DFT results

[PET-MAD-S 1.6 (machine-learned potential)] Ba2AgZn3In4 (P-4m2), neutral H interstitial, 30-atom cell, from the pure elements: formation energy = 0.0 eV
[HSE06 hybrid DFT] CoPt2 (I4/mmm), (100) surface, 6.7 Å film: theoretical band gap = 0.0 eV
[MS1] Ti₅CrSi₂ (P4̄m2, tetragonal): density of states within about 0.4 eV of the Fermi level = 1.311 states/eV per atom
[optB86b-vdW+SOC] U2AsN2 (P-3m1), (11-20) surface, 3.8 Å film: work function = 3.3 eV
[r2SCAN meta-GGA] MgNi₂P₂ (I4/mmm, tetragonal), (1 0 0) face, 7.6 Å film: mean distance to the nearest neighbour = 2.286 Å, distance between the film's outermost nuclei = 6.012 Å, shortest distance between two atoms = 2.155 Å
[DFT (PBEsol)] AuGaS₂ (R3̄m, rhombohedral), (112̄0) face, 7.2 Å film: electron affinity = 4.3 eV
[HSE12+SOC] HfZrMoZn (P4mm, tetragonal), (1 1 0) face, 4.8 Å film (remark: doubtful: it includes the strain energy of another functional's geometry): surface energy = 2.0 J/m2
[DFT (PBEsol)] SnPtS₂Te₂ (Imm2, orthorhombic): volume = 26 Å³/atom
[HSE06 hybrid DFT] Nb2VMo (F-43m), (110) surface, 8.9 Å film: work function = 4.6 eV
[HISS+SOC] Sc₄IrCuAuIn (P2/m, monoclinic) (remark: doubtful: it includes the strain energy of another functional's geometry): energy of mixing from Sc4IrCu2In and Sc4IrAu2In in the R-3m structure = -3.347 meV/atom
[HSE03] TiSi2C3 (Imm2), (010) surface, 9.6 Å film: electron affinity = 5.2 eV
[DFT (PBEsol)] MgVO3 (Cmcm): bulk modulus = 118 GPa
[HSE06 hybrid DFT] GeBiTe₃ (P1̄, triclinic), neutral tellurium vacancy (6-fold site), 30-atom cell, from the pure elements (remark: doubtful: it includes the strain energy of another functional's geometry): formation energy = 0.2 eV
[SevenNet-l3i5+D3(BJ) (machine-learned potential)] ScSiGeTaO₈ (I4̄m2, tetragonal), niobium dopant on a tantalum site, 1 in 4: substitution energy = 1.2 eV
[DFT-LDA] CoAsS (Pca21), (010) surface, 16.5 Å film (remark: doubtful: it includes the strain energy of another functional's geometry): surface energy = 1.7 J/m2
[r2SCAN meta-GGA] Y₂RhPt₅ (Pbam, orthorhombic), neutral hydrogen at an interstitial site, 32-atom cell: largest shift of a host atom = 0.107 Å
[DFT (PBEsol)] Hf₅CuZn₄ (P4/mmm, tetragonal): density of states within about 0.4 eV of the Fermi level = 0.670 states/eV per atom
[r2SCAN meta-GGA] Rh2O3(II)-type alumina, lead dopant on an aluminum site, 1 in 16: net spin moment of the cell = 1 μB
[DFT (PBEsol)] CaMgCu₂P₂ (P3̄m1, trigonal), (112̄0) face, 7.9 Å film: surface energy = 1.0 J/m2
[r2SCAN meta-GGA] MgPtNiAl (F-43m), neutral Al-on-Ni antisite, 32-atom cell: mean outward shift of the defect site's first shell of neighbours = 0.089 Å, largest shift of a host atom = 0.094 Å
[r2SCAN meta-GGA] HfPtGe (P6̄2m, hexagonal): lattice constant a = 6.720 Å, lattice constant c = 3.878 Å, density = 14.66 g/cm³, mean distance to the nearest neighbour = 2.608 Å, mean distance from Pt to its 12 nearest neighbours = 2.891 Å
[HISS] Sr2Ru3O8 (C2/m), (110) surface, 5.4 Å film: largest spin moment on one atom = 1.404 μB
[DFT-LDA] SrNiAl₂ (R3m, rhombohedral), silver dopant on a nickel site, 25% Ag: density of states within about 0.4 eV of the Fermi level = 0.566 states/eV per atom
[r²SCAN+rVV10] hexagonal magnesium diboride, gallium dopant on a boron site, 1 in 48: substitution energy = 2.1 eV
[DFT (PBEsol)] Cs₅H₄Br (C2/m, monoclinic), (1 1 0) face, 13.0 Å film: theoretical band gap = 2.2 eV
[HISS] Ag₈Sn (I4/mmm, tetragonal), (0 0 1) face, 6.1 Å film (remark: doubtful: it includes the strain energy of another functional's geometry): surface energy = 0.8 J/m2
[PET-MAD-S 1.6 (machine-learned potential)] Y₅ScAl₄ (P4/mmm, tetragonal) (remark: without LO-TO splitting): highest zone-center phonon frequency = 238 cm-1
[r2SCAN meta-GGA] Pb₇Se₆Te (P1̄, triclinic), neutral selenium vacancy (site 2 of 3), 28-atom cell, from the pure elements: formation energy = 2.5 eV
[vdW-DF-cx] PdNi2Ge2Si (P4mm): density of states within about 0.4 eV of the Fermi level = 0.451 states/eV per atom
[rev-vdW-DF2] BaSn₂Ge₂ (I4/mmm, tetragonal), neutral carbon at an interstitial site, 25-atom cell, from the pure elements (remark: doubtful: it includes the strain energy of another functional's geometry): formation energy = 2.9 eV
[DFT (PBEsol)] RbICl (P-1), (100) surface, 4.6 Å film: ionization energy = 5.4 eV
[DFT (PBEsol)] La₂VRh₃As₄ (C222, orthorhombic), antimony dopant on an arsenic site (site 2 of 3), 1 in 12 (remark: doubtful: it relaxed to a cell whose proportions differ from the given one's by over 8%): density of states within about 0.4 eV of the Fermi level = 0.559 states/eV per atom, spin polarisation near the Fermi level = 14.66 %, net spin moment of the cell = 4.953 μB, largest spin moment on one atom = 1.553 μB